First-principles data

According to r2SCAN+rVV10 with HSE06 band edges, Ccce AuSn4(110) on Fm-3m KI(110) (remark: this method failed a lab check: a barrier's change between two metals on one substrate) has an electron barrier of 2.51 eV and a hole barrier of 2.20 eV. At the r2SCAN+rVV10 with HSE06 band edges level, 1L-MoSe2/NbC(100) (remark: this method failed a lab check: a barrier's change between two contacts, against spectra) shows an electron barrier of 0.307 eV and a hole barrier of 1.50 eV. At the r2SCAN+rVV10 level, HfGe2(010) [Cmcm] on Cu(111) [Fm-3m], coincidence cell 3 shows a work of separation of 2.95 J/m², a shortest distance across of 2.50 Å and a contact potential of -1.05 eV. According to r2SCAN+rVV10 with HSE06 band edges, the LaOBr(001) [P4/nmm]/Sr2PdO3(001) [Immm] heterojunction has a valence offset (film less substrate) of -3.54 eV and a conduction offset (film less substrate) of -0.543 eV. At the r2SCAN+rVV10 level, NbN(100) [Fm-3m] on KLaO2(0001) [R-3m] shows a shortest distance across of 2.96 Å and an interface dipole of 1.45 eV. At the r2SCAN level, Pd in Ni at 500 K shows a free energy of segregation to grain boundaries of -0.401 eV, a segregation energy at the deepest site of -0.669 eV and a volume added per dissolved atom of 5.12 Å³. At the r2SCAN+rVV10 level, NdZn(110) [Pm-3m] on AgInS2(101) [I-42d] (remark: this method failed a lab check: work of separation) shows a work of separation of 1.96 J/m². According to r2SCAN+rVV10, TiN(100) [Fm-3m] on BaGeO3(001) [P212121] (remark: this method failed a lab check: work of separation) has a work of separation of 0.733 J/m². According to a dielectric-dependent hybrid + spin-orbit coupling, β-Al1.25Ga0.75O3/β-Al1.5Ga0.5O3 on β-Al1.5Ga0.5O3(001) has an electron barrier from the first layer into the second of 0.195 eV, a theoretical first layer's gap of 6.75 eV and a theoretical second layer's gap of 7.04 eV. At the r2SCAN+rVV10 with HSE06 band edges level, the YInO3(11-20) [P63cm]/ZnSe(110) [F-43m] heterojunction shows a valence offset (film less substrate) of -1.53 eV and a conduction offset (film less substrate) of -0.295 eV. According to r2SCAN+rVV10, Cs2Se3(110) [Cmc21] on HfZrO4(101) [P-1] [baddeleyite (-101)], coincidence cell 2 has a work of separation of 0.595 J/m², a shortest distance across of 2.74 Å and an interface dipole of -0.864 eV. According to HSE06 with r2SCAN's spin-orbit shift, the 2D heterostructure HfSSe/WS2 has a theoretical lower sheet's gap of 2.04 eV and a theoretical upper sheet's gap of 1.41 eV.